At the ωB97M-V//r²SCAN+rVV10 level, hexafluoroacetylacetone (enol) adsorbed on bare β-Si3N4(0001) (coverage 0.67 per nm², reacted: split into C5HO2F6 (on N and Si) and H (on N), 1 O-H bond opened) (remark: not checked against measurements; the surface is metastable, as it has a lower form; other products may be lower) shows a reactive adsorption energy relative to the gas-phase molecule (negative = exothermic) of -8.52 eV.

According to rev-vdW-DF2//r²SCAN+rVV10, the etch step *GeF + HF(g) → *GeF-F + H (on 1 O) (HF splitting its H-F bond; once the site has reacted with 1 HF) on pristine (110) facet of rutile-phase GeO2 (1.07 nm² surface cell) (remark: not checked against measurements; sensitive to the slab's thickness) has a ΔE_ads prior to reaction (< 0 when bound) of -0.77 eV.